Simulation summary

Q: What does PBEsol give for K2InH5 [P4/mmm]?
A: The E_f is -0.07 eV atom⁻¹.

Q: What does PET-OMat-S+D3(BJ) (machine-learned potential) give for CsMg3ZnPAs2 [Pmm2]?
A: The E_f is -0.57 eV atom⁻¹.

Task: estimate the PBEsol result for Cu2CdGeS2Se2 [Fmm2].
Answer: E_f -0.38 eV atom⁻¹

Task: estimate the MS0 result for Cd2HgZn3Te6 [P3m1] (remark: doubtful: it includes the strain energy of another functional's geometry).
Answer: E_f -0.39 eV atom⁻¹